compound  space group  system  method  result
Mg2Y3Ag  P4/mmm  on the lattice of Mg2Sc3Ag  r²SCAN  mean distance to the nearest neighbour 3.037 Å; mean distance from the Y site to its first shell of neighbours 3.213 Å
rock-salt NbC  -  under +1.8% shear between [110] and [001]  r²SCAN  mean distance to the nearest neighbour 2.241 Å; shortest distance from C to its first shell of neighbours 2.241 Å; longest distance from C to its first shell of neighbours 2.241 Å
AgGa3As2S2  P-4m2  on the lattice of AgGa3As2Se2  HSE  mean distance to the nearest neighbour 2.461 Å; mean distance from the S site to its 4 nearest neighbours 2.531 Å
ZrAuAl  No. 194  +3% uniaxial deformation along [11-20], cell otherwise fixed  r²SCAN  mean distance to the nearest neighbour 2.718 Å; shortest distance from Au to its first shell of neighbours 2.569 Å; longest distance from Au to its first shell of neighbours 2.609 Å
Ga2Al3P3Sb2  R3m  on the lattice of Ga2Al3P3As2  r²SCAN  mean distance to the nearest neighbour 2.363 Å; mean distance from the Sb site to its 4 nearest neighbours 2.505 Å
Lu3Ni2O6  No. 139  lattice parameters set to La3Ni2O6 values  GGA-PBEsol  mean distance to the nearest neighbour 2.109 Å; mean distance from the Lu site to its first shell of neighbours 2.361 Å
kesterite-type Ag2ZnGeS4  -  lattice parameters set to Ag2ZnSiS4 values  r²SCAN  mean distance to the nearest neighbour 2.306 Å; mean distance from the Ge site to its 4 nearest neighbours 2.218 Å
Sc3Cu2Zn3  No. 189  lattice parameters set to Sc3Pd2Zn3 values  r²SCAN  mean distance to the nearest neighbour 2.724 Å; mean distance from the Cu site to its 9 nearest neighbours 2.724 Å
CaNb2O6  C2/m  on the lattice of CaV2O6  GGA-PBEsol  mean distance to the nearest neighbour 1.869 Å; mean distance from the Nb site to its 5 nearest neighbours 1.929 Å
WP2  No. 12  under +3.6% shear between [100] and [010]  r²SCAN  mean distance to the nearest neighbour 2.375 Å; shortest distance from P to its first shell of neighbours 2.190 Å; longest distance from P to its first shell of neighbours 2.786 Å
GaNbO4  No. 18  lattice parameters set to AlNbO4 values  r²SCAN  mean distance to the nearest neighbour 1.920 Å; mean distance from the Ga site to its 6 nearest neighbours 1.969 Å
LiTiPtAl  F-43m  on the lattice of LiTiPtGa  r²SCAN  mean distance to the nearest neighbour 2.640 Å; mean distance from the Al site to its 8 nearest neighbours 2.640 Å